Computed values

Calculations on SnSr₂SbP (Cm) with LDA (remark: doubtful: it includes the strain energy of another functional's geometry) yield an energy of mixing ΔE_mix (reference states: Sr₂SnSb₂ and Sr₂SnP₂, both in space group Cmc21) of 26.61 meV per atom.